Calculated properties

compound & space group & system & theory & longitudinal modulus, as AMSET was given it [GPa] \\
\hline
GaNaTe3 & Pnma, orthorhombic & temperature: 600, bands: hse06, carriers: electrons, doping: 19 & strained cells' stresses (r2SCAN+rVV10) & 39 \\
monoclinic Te$_2$S & C2, no. 5 & temperature: 600, bands: hse06, carriers: holes, doping: 19 & strained cells' stresses (r2SCAN) & 27 \\
tetragonal Ga$_2$GeS & I$\bar{4}$2d, no. 122 & temperature: 900, bands: hse06, carriers: holes, doping: 19 & strained cells' stresses (r2SCAN) & 116 \\
monoclinic AuCuSiTe$_3$ & P2$_1$, no. 4 & temperature: 600, bands: hse06, carriers: electrons, doping: 19 & strained cells' stresses (r2SCAN) & 88 \\
SrPt4As6 & C2/c & - & strained cells' stresses (r2SCAN) & 208 \\
hexagonal BiBaNa & P$\bar{6}$2m, no. 189 & - & strained cells' stresses (r2SCAN+rVV10) & 52 \\
YGeTe3 & Cmc21 & temperature: 900, bands: hse06, carriers: holes, doping: 19 & strained cells' stresses (r2SCAN+rVV10) & 40 \\
tetragonal AlGa$_3$Au$_3$CuTe$_8$ & P$\bar{4}$, no. 81 & - & strained cells' stresses (r2SCAN+rVV10) & 87 \\
rhombohedral InYS$_2$ & R$\bar{3}$m, no. 166 & temperature: 600, bands: hse06, carriers: holes, doping: 19 & strained cells' stresses (r2SCAN+rVV10) & 85 \\
PbSn3Se4 & P21/m & temperature: 900, bands: hse06, carriers: electrons, doping: 19 & strained cells' stresses (r2SCAN+rVV10) & 55 \\
tetragonal TiZnAg$_2$Se$_4$ & I$\bar{4}$2m, no. 121 & temperature: 600, bands: hse06, carriers: holes, doping: 19 & strained cells' stresses (r2SCAN) & 72 \\
monoclinic Au$_3$Ag$_3$Ge$_{10}$P$_{12}$ & C2, no. 5 & - & strained cells' stresses (r2SCAN+rVV10) & 140 \\
trigonal CdBiI$_2$ & P$\bar{3}$m1, no. 164 & temperature: 600, bands: hse06, carriers: electrons, doping: 19 & strained cells' stresses (r2SCAN+rVV10) & 32 \\
CO2 & P42/mnm & temperature: 300, bands: hse06, carriers: electrons, doping: 19 & strained cells' stresses (r2SCAN) & 12 \\
orthorhombic ruthenium ditelluride & - & temperature: 600, bands: hse06, carriers: electrons, doping: 19 & strained cells' stresses (r2SCAN) & 216 \\
CuAgAsP3 & P21/c & temperature: 600, bands: hse06, carriers: holes, doping: 19 & strained cells' stresses (r2SCAN+rVV10) & 142 \\
MgSb & Pbca & temperature: 300, bands: hse06, carriers: electrons, doping: 19 & strained cells' stresses (r2SCAN+rVV10) & 69 \\
rhombohedral magnesium orthovanadate & R$\bar{3}$m, no. 166 & - & strained cells' stresses (r2SCAN) & 220 \\
orthorhombic Sn$_2$As$_3$P & Imm2, no. 44 & temperature: 900, bands: hse06, carriers: holes, doping: 19 & strained cells' stresses (r2SCAN+rVV10) & 63 \\
orthorhombic Zn$_2$SrSb$_2$ & Pnma, no. 62 & temperature: 300, bands: hse06, carriers: electrons, doping: 19 & strained cells' stresses (r2SCAN+rVV10) & 76 \\
cubic Zn$_7$CdSe$_8$ & F$\bar{4}$3m, no. 216 & - & strained cells' stresses (r2SCAN) & 99 \\
monoclinic Se$_5$S & C2, no. 5 & temperature: 600, bands: hse06, carriers: holes, doping: 19 & strained cells' stresses (r2SCAN+D4) & 30 \\
half-Heusler BiPdSc & F$\bar{4}$3m, no. 216 & temperature: 300, bands: hse06, carriers: holes, doping: 19 & strained cells' stresses (r2SCAN) & 152 \\
monoclinic Sn$_3$Cd$_2$O$_8$ & C2/m, no. 12 & temperature: 900, bands: hse06, carriers: electrons, doping: 19 & strained cells' stresses (r2SCAN) & 165 \\
monoclinic CuLiAsP$_3$ & P2$_1$, no. 4 & temperature: 600, bands: hse06, carriers: holes, doping: 19 & strained cells' stresses (r2SCAN+rVV10) & 119 \\
monoclinic HfCu$_2$Se$_3$ & C2/m, no. 12 & temperature: 600, bands: hse06, carriers: holes, doping: 19 & strained cells' stresses (r2SCAN+rVV10) & 97 \\
tetragonal CuTeCl$_5$ & P4/n, no. 85 & temperature: 300, bands: hse06, carriers: electrons, doping: 19 & strained cells' stresses (r2SCAN+U+rVV10) & 31 \\
rhombohedral AlGa$_3$O$_6$ & R3, no. 146 & temperature: 300, carriers: electrons, doping: 19 & r²SCAN & 392 \\
monoclinic vanadium(V) oxide & C2/m, no. 12 & - & strained cells' stresses (r2SCAN+rVV10) & 131 \\
As2Te2Se & P21/c & temperature: 600, bands: hse06, carriers: electrons, doping: 19 & strained cells' stresses (r2SCAN+rVV10) & 39 \\
tetragonal MgSb$_2$ & I4$_1$22, no. 98 & temperature: 300, bands: hse06, carriers: electrons, doping: 19 & strained cells' stresses (r2SCAN+rVV10) & 53 \\
cubic Sn$_3$As$_3$P & I2$_1$3, no. 199 & temperature: 900, bands: hse06, carriers: holes, doping: 19 & strained cells' stresses (r2SCAN+rVV10) & 83 \\